Calculated properties

crystal & case & theory & remark & barrier to hop into a neighbouring Ti vacancy [eV] \\
\hline
Cu_Ti in a-TiSi & site-averaged & PBEsol on r2SCAN geometries & not checked against measurements; a learned potential made the glass; other atoms move most in some hops; sites were chosen for an easy hop of the host's atom & 0.16 \\